Simulation summary

ZrNiCuZn in F-43m, Pt substituting for Ni, 1 in 8 / vdW-DF-cx (remark: doubtful: it includes the strain energy of another functional's geometry) / substitution energy E$_{sub}$ -0.89 eV
PbB$_2$Se$_4$ in No. 97, $\mathrm{Bi_{Se}}$ defect, 1 in 16 / r2SCANh / calculated widest band gap in the vicinity of the Fermi level 0.959 eV / calculated gap between the highest occupied and lowest unoccupied levels 0.774 eV / total spin magnetic moment of the cell 1 Bohr magnetons / largest single-site spin moment (m$_{max}$) 0.176 Bohr magnetons
pyrite-type PdSe$_2$ / DFT-r2SCAN / a-axis lattice constant 6.237 Å / crystallographic density D$_x$ 7.239 g/cm^3 / average nearest-neighbor distance 2.465 Å / Pd–neighbour distance averaged over the 6 closest atoms 2.617 Å; vs measured: PdSe2 (distorted pyrite-type orthorhombic, Pbca): density = 6.77 g/cm³
ZrSnS$_2$Te$_2$ in No. 6 / HSE06+D3(BJ) (remark: doubtful: it includes the strain energy of another functional's geometry) / formation enthalpy -0.83 eV atom⁻¹
Y2Ni2O7 in Fd-3m, neutral Y vacancy, 44-atom cell / DFT-PBEsol / total spin magnetic moment of the cell 2.999 Bohr magnetons / largest single-site spin moment (m$_{max}$) 0.287 Bohr magnetons
FrNa2Bi, (010) film, about 8 Å thick (on the ordered crystal's own axes) / TASK / calculated E$_g$ 1.54 eV
Zr$_2$Ir$_3$In$_2$ in No. 166, $\mathrm{Pt_{Ir}}$ defect (11-fold site), 8.33% Pt / DFT-PBEsol / near-Fermi-level density of states (DOS, window half-width ≈ 0.4 eV) 0.362 states/eV per atom
Rb$_2$GeClBr$_3$ in No. 71 / PET-MAD-S 1.6 (machine-learned potential) / formation enthalpy -1.57 eV atom⁻¹
YPdGe$_2$ in No. 12, $\mathrm{Ni_{Pd}}$ defect, 1 in 8 / r2SCAN+rVV10 (remark: doubtful: it includes the strain energy of another functional's geometry) / substitution energy E$_{sub}$ 0.24 eV
GeSb$_4$Se$_4$ in No. 164 / DFT-HSE06 / calculated gap between the highest occupied and lowest unoccupied levels 0.000 eV
PdNi5PtGe4 in P3m1, Al substituting for Ge (8-fold site), 1 in 12 / DFT-PBEsol / near-Fermi-level density of states (DOS, window half-width ≈ 0.4 eV) 0.537 states/eV per atom
orthorhombic BiF$_3$ / HSE12s / calculated E$_g$ 6.20 eV